DFT results

## NaInSi2O6 pyroxene, Al dopant on a Si site (Al_Si), 1 out of 8
DFT (r2SCAN) results
energy of substitution: 2.46 eV

## YbPt2B(11-20) surface [P6_222], 3.6 Å thin film
r²SCAN+SOC results
WF: 3.75 eV

## rutile VO2(110) surface [P4_2/mnm], 9.6 Å thin film
r²SCAN+D3(BJ)-ATM results
γ_surf: 0.74 J/m²

## ZrVSe4 [P2/m]
rVV10+SOC results
magnetization M: 0.19 μB/atom

## Ga2Al3As3Sb2 [Imm2], (100) surface, 6.2 Å film
hybrid DFT (HSE06) results
VBM depth below vacuum: 5.17 eV

## MnS2 [P-3m1], sheet, 3 layers
rVV10 results
cleaving energy: 0.47 J/m²

## Rb4Au2O [C2/m], neutral Rb vacancy defect (Vac_Rb) (16-fold site), 35-atom cell, chemical potentials of the pure elements
optB88-vdW results
remark: doubtful: it includes the strain energy of another functional's geometry
ΔE_f: 2.75 eV

## SrMgHg2Al2 [C2/m]
PET-MAD-S 1.6 (machine-learned potential) results
V/N: 23.1 Å³/atom

## Y3LuSc4In2N10 [C2]
MACE-MPA-0 (machine-learned potential) results
B_0: 178 GPa

## YTaO4 [Pmn21], (100) surface, 8.9 Å film
vdW-DF3-opt2 results
VBM depth below vacuum: 5.43 eV

## ordered In0.8Al0.2P0.6Sb0.4 [I-4m2]
DD-RSH-CAM results
calculated widest gap in the density of states around E_F: 0.825 eV
calculated HOMO-LUMO gap: 0.825 eV

## Zn2TaN3 [Cmc21], (100) surface, 9.7 Å film
hybrid DFT (HSE06) results
γ_surf: 0.99 J/m²

## MgSc2Ir, thin (110)-oriented layer, ≈9-Å-thick layer, indices in the ordered crystal's lattice basis
hybrid DFT (HSE06) results
density of states within about 0.2 eV of the Fermi energy: 0.596 states/eV per atom

## KN2O2SF5 [P2_1/m]
r²SCAN+rVV10 results
calculated widest gap in the density of states around E_F: 4.151 eV
calculated HOMO-LUMO gap: 4.151 eV

## Sr2Sb [I4/mmm], (100) surface, 7.4 Å film
WC results
WF: 1.63 eV

## TaMoN [P4/nmm], (110) surface, 10.8 Å film
DFT (LDA) results
density of states within about 0.2 eV of the Fermi energy: 0.391 states/eV per atom